DFT (LDA) gives InB6P2Sb5 [R3m] an energy of formation of 0.24 eV per atom.
PET-OMat-S (machine-learned potential) gives a 2D sheet of SnZrSe₄ an energy of formation of -0.80 eV per atom.